NbW (Cmmm), (111)-oriented surface by r²SCAN => surface formation energy 2.9 J m-2
ThRh₃C (Pm-3m), (111)-oriented surface by r²SCAN+rVV10 => surface formation energy 1.0 J m-2
orthorhombic ruthenium diboride, (110)-oriented surface by r²SCAN => surface formation energy 2.2 J m-2
Pd4GaGe (Pnma), (001) surface by r²SCAN => surface formation energy 1.4 J m-2
CeRu₂B₂ (Fddd), (011)-oriented surface by r²SCAN => surface formation energy 2.0 J m-2
MnRh₄Ge₂ (R-3m), (11-20)-oriented surface by r²SCAN => surface formation energy 1.7 J m-2
kesterite copper zinc tin sulfide, (110)-oriented surface by r²SCAN => surface formation energy 0.9 J m-2
SnC6P2H18Cl4 (P21/c), (11-1) surface by r²SCAN+rVV10 => surface formation energy 0.1 J m-2
Y₃AgGa₃ (C2/m), (20-1)-oriented surface by r²SCAN => surface formation energy 1.0 J m-2
Er₃Pd₂CuIn₃ (P-62m), (11-20)-oriented surface by r²SCAN => surface formation energy 1.4 J m-2
germanium ditelluride (P-3m1), (11-20)-oriented surface by r²SCAN+rVV10 => surface formation energy 0.3 J m-2
LiInSe2 (Pna21), (010) surface by r²SCAN+rVV10 => surface formation energy 0.5 J m-2
ZrMnIr (Imma), (110)-oriented surface by r²SCAN => surface formation energy 2.3 J m-2
orthorhombic Y2TiO5 (Pnma), (110) surface by r²SCAN => surface formation energy 1.1 J m-2
Ag₁₆GaB₁₅Se₃₂ (I-4), (110)-oriented surface by r²SCAN => surface formation energy 0.2 J m-2
SrPt₄Si₄ (I422), (210)-oriented surface by r²SCAN => surface formation energy 1.1 J m-2